{"formula": "amorphous InGaZnO4", "case": "96 O atoms, defect-free, quenched sample 7", "xc": "LAK on r2SCAN geometries", "remark": "such values missed their lab check; a learned potential made the glass", "absolute oxygen-17 quadrupolar coupling C_Q averaged over all oxygen atoms [MHz]": 3.30, "¹⁷O QCC C_Q (mean magnitude over the 42 oxygen atoms coordinated to 3 metal centers) [MHz]": 4.31, "¹⁷O QCC C_Q (mean magnitude over the 54 oxygen atoms coordinated to 4 metal centers) [MHz]": 2.52}